| Crystal | Symmetry | Method | Result |
|---|---|---|---|
| MgNi₃Si₆ (magnesium nickel silicide) | #166 | DFT (r2SCAN) | plasma energy 5.22 eV; rms Fermi velocity ⟨v_F²⟩^(1/2) 8.37 ×10⁵ m/s; ρ_0 × λ 15.7 ×10⁻¹⁶ Ω m²; ω_p,min 4.45 eV; maximum plasma energy ħω_p 5.57 eV; resistivity scaling figure of merit ρλ for the best axis 14.2 ×10⁻¹⁶ Ω m² |
| Zr2PdAl3 | P63/mmc | DFT (r2SCAN) | absolute value of the nuclear quadrupole coupling constant of palladium 57.3 MHz; highest-frequency Pd NQR line 17.2 MHz; V_zz(Al) 1.23 ×10²¹ V/m²; EFG asymmetry parameter η at the Al site 0.76; absolute value of the nuclear quadrupole coupling constant of aluminum 4.34 MHz; highest-frequency Al NQR line 1.20 MHz |
| CoPdSe₄ (cobalt palladium selenide) | #10 | r²SCAN+rVV10 | lightness (L*) 80; a* (CIELAB colour) -1; b* value 1; C* 1 |
| intermetallic La₈IrPd₂ | #12 | DFT (r2SCAN) | net spin magnetisation including spin-orbit coupling 1.33 μB per formula unit |
| H4 I2 Mg1 S2 | #35 | r²SCAN+rVV10 | ΔE_hull 0.0 meV atom⁻¹; cohesive energy per atom 2.79 eV/atom; density 3.07 g/cm3; formation energy per atom including spin-orbit coupling -0.542 eV/atom |
| Ti2VSb | Ama2 | DFT (r2SCAN) | number of electrons in occupied 3d states per Ti atom 3.1; centroid of the occupied Ti 3d PDOS (E_F = 0) -1.39 eV; number of electrons in occupied 3d states per V atom 4.0; centroid of the occupied V 3d PDOS (E_F = 0) -1.41 eV; number of electrons in occupied 5s states per Sb atom 1.5; centroid of the occupied Sb 5s PDOS (E_F = 0) -10.73 eV |
| intermetallic CaRuAl₄ | #51 | DFT (r2SCAN) | V_zz(Ca) -2.26 ×10²¹ V/m²; EFG asymmetry parameter η at the Ca site 0.98; absolute value of the nuclear quadrupole coupling constant of calcium 2.23 MHz; highest-frequency Ca NQR line 0.428 MHz |
| As2TeSeI2 | Pm | hybrid DFT (HSE06) | calculated energy gap 1.51 eV |